r²SCAN run on O-deficient site (V_O) with 2 H added, close to the a-HfO2/a-In3GaZn2O8 interface, in the amorphous In3GaZn2O8, 2.9 Å away from interface 1 (remark: one site in one model; includes a wider rearrangement of the stack; a lower structure may be missing; not checked against measurements) finished: H binding energy, positive when bound, referenced to 2 separate H_i 6.3 Å into a-In3GaZn2O8, EF at the CBM of a-In3GaZn2O8 = -0.82 eV